a (001)-oriented SrRuO3/P4mm-PbTiO3/SrRuO3 heterostructure with RuO2-terminated electrodes under short-circuit boundary conditions (17 cation planes thick, ending in PbO, cubic perovskite SrRuO3 strained to fit the film, abrupt single-domain model, with La in place of all the outermost cations at its top interface, polarized away from the top interface, reached by spontaneous reversal from the opposite polarity) was studied in RPBE on r²SCAN+rVV10 geometries (remark: not checked against measurements; sensitive to spin; carriers spilled into the film in r2SCAN+rVV10, so barriers and fields reflect a pinned band edge, not the interface; a band edge is near the Fermi level in r2SCAN+rVV10, so carriers may spill into the film in the reference capacitor), where its shift of the top interface's electron barrier from the stoichiometric interface's (with the stoichiometric capacitor polarized the opposite way) equals 0.68 eV.

Within LAK on r²SCAN geometries, an In atom (neighbours O at 2.03, 2.05, 2.11 and 2.12 Å; nearest metal Zn at 3.15 Å; 2.53 Å from the defect) at interstitial H (charge +1; as a hydroxyl; nearest metals In at 2.5 Å, In at 2.7 Å, In at 2.8 Å, Zn at 2.9 Å and Zn at 3.1 Å) in amorphous In-Ga-Zn oxide (In:Ga:Zn = 2:1:3) (remark: such values missed their lab check, which had only other elements; a learned potential made the glass) is found to have a quadrupole coupling C_Q of ¹¹⁵In of -158 MHz and a field-gradient asymmetry η of 0.64.